First-principles data

Q: What does r2SCAN ΔSCF on r2SCAN+rVV10 geometries give for a C atom (bonded to 2 N, and to Si of the surface) of intact adsorbed 1,3-dimethylimidazol-2-ylidene on non-crystalline SiO2 carrying 4.1 fluorine atoms per nm² of surface (0.69 nm⁻² coverage) (remark: its lab check passed, but had no case like this; one small patch, and a learned potential made the glass; the surface is metastable, as it has a lower form)?
A: The core-level C 1s binding energy (from the vacuum level of the adsorbate-free surface, calibrated to one measured line) is 292.26 eV.

Q: What does PBEsol ΔSCF on r2SCAN+rVV10 geometries give for a C atom (bonded to 3 H and Si) of intact adsorbed SiMeCl3 on adsorbate-free Ru(0001) (0.99 nm⁻² coverage) (remark: its lab check passed, but had no case like this; at best metastable, as a reacted form is lower)?
A: The core-level C 1s binding energy (from the Fermi level, calibrated to one measured line) is 284.64 eV.

Q: What does r2SCAN ΔSCF on r2SCAN+rVV10 geometries give for a C atom (in C5H7O2; bonded to H and 2 C) of reacted acetylacetone (enol) (split into C5H7O2 (on Al) and H (on O)) on clean α-Al2O3(1-102) surface (0.82 nm⁻² coverage) (remark: other products may be lower)?
A: The core-level C 1s binding energy (from the vacuum level of the adsorbate-free surface, calibrated to one measured line) is 289.58 eV.

Q: What does HSE06 ΔSCF on r2SCAN+rVV10 geometries give for a C atom (in C2H5O; bonded to 3 H and C) of reacted Si(OEt)4 (split into C6H15O3Si (on Hf and O) and C2H5O (on Hf)) on fluorinated (001) surface of monoclinic HfO2 with a bridging F coverage of 7.6 nm⁻² (0.95 nm⁻² coverage) (remark: its lab check passed, but had no case like this; one of several forms of this termination; the surface is metastable, as it has a lower form; other products may be lower)?
A: The core-level C 1s binding energy (from the vacuum level of the adsorbate-free surface, calibrated to one measured line) is 290.20 eV.

Q: What does r2SCAN ΔSCF on r2SCAN+rVV10 geometries give for a C atom (bonded to H, O and 2 C) of intact adsorbed AlMe2(OiPr) on (0001) surface of β-Si3N4 with OH and NH coverages of 6.0 and 6.0 nm⁻² (0.67 nm⁻² coverage) (remark: its lab check passed, but had no case like this; the surface is metastable, as it has a lower form)?
A: The core-level C 1s binding energy (from the vacuum level of the adsorbate-free surface, calibrated to one measured line) is 291.71 eV.

Q: What does r2SCAN ΔSCF on r2SCAN+rVV10 geometries give for a C atom (bonded to 2 H, O and C; one of 4 alike) of intact adsorbed Si(OEt)4 on adsorbate-free Al(111) (0.91 nm⁻² coverage) (remark: its lab check passed, but had no case like this; the hole is probably overscreened in this small cell)?
A: The core-level C 1s binding energy (from the Fermi level, calibrated to one measured line) is 287.60 eV.

Q: What does RPBE ΔSCF on r2SCAN+rVV10 geometries give for a C atom (in C2H2; bonded to H and C, and to 3 Ta of the surface; one of 2 alike) of reacted C2H4 (split into C2H2 (on Ta) and 2 × H (on Ta)) on adsorbate-free Ta(110) (0.81 nm⁻² coverage) (remark: other products may be lower)?
A: The core-level C 1s binding energy (from the Fermi level, calibrated to one measured line) is 283.49 eV.

Task: estimate the HSE06 ΔSCF on r2SCAN+rVV10 geometries result for a C atom (in C6H18N3Zr; bonded to 3 H and N; one of 6 alike) of the adsorbed product of the step Ge-H* + Zr(NMe2)4 → Ge-Zr(NMe2)3* + HNMe2 on Ge(100)-(2×1), with one H on each dimer atom (coverage 0.78 per nm²) (remark: its lab check passed, but had no case like this; the product may have lower forms).
Answer: core-level C 1s binding energy (from the vacuum level of the adsorbate-free surface, calibrated to one measured line) 290.94 eV